## Co<sub>6</sub>TaSi<sub>4</sub> [P-6m2, No. 187]
r²SCAN results
N(E) within ~0.4 eV of E<sub>F</sub>: 0.718 states/eV per atom

## Ge<sub>3</sub>Sc<sub>2</sub>Se<sub>3</sub>Te<sub>3</sub> [R3m, No. 160], at 4 GPa
rev-vdW-DF2 results
computed bandgap energy: 0.00 eV

## Ag6PO5Br [F-43m]
MACE-MPA-0 (machine-learned potential) results
remark: without LO-TO splitting
top zone-centre optical mode: 913 cm^-1

## ZnHg<sub>4</sub>S<sub>5</sub> [P3m1, No. 156]
PET-OMAD-S (machine-learned potential) results
bulk modulus K: 59 GPa

## Ti<sub>6</sub>NiAl [Pm-3, No. 200]
LDA results
remark: doubtful: it includes the strain energy of another functional's geometry
ΔE<sub>f</sub>: -0.21 eV atom⁻¹

## NdAgIn3 [I4mm]
PBEsol+U results
computed bandgap energy: 0.00 eV

## SrPb<sub>2</sub>Te<sub>3</sub> [P-3m1, No. 164], on the lattice of SrSn2Te3
r²SCAN results
bulk modulus K: 48 GPa

## Ba<sub>2</sub>RhZnSe<sub>6</sub> [Fm-3m, No. 225]
SOGGA11 results
net spin moment: 0.10 μB per atom

## Ga7N2As3Sb2 [R3m], at 2 GPa
r²SCAN results
N(E) within ~0.4 eV of E<sub>F</sub>: 0.118 states/eV per atom

## CuCo<sub>5</sub> [Cmmm, No. 65], +1.5% biaxial strain in the (100) plane
r²SCAN results
N(E) within ~0.2 eV of E<sub>F</sub>: 0.688 states/eV per atom
spin polarization around the Fermi energy: -61.75 %
maximum site-projected spin moment: 1.994 Bohr magnetons
E(ε) − E(0): 3.688 meV per atom
mean in-plane normal stress in the tension-positive convention: 3.406 GPa

## ZrTaRu<sub>2</sub> [P4/mmm, No. 123], -1.2% uniaxial strain along [100]
HSE06 results
computed bandgap energy: 0.00 eV

## L1₂-ordered Pt<sub>3</sub>Ag, +0.75% uniaxial strain along [111]
M11-L results
remark: doubtful: the k-mesh, or the interpolation on it, may be too coarse
N(E) within ~0.2 eV of E<sub>F</sub>: 0.816 states/eV per atom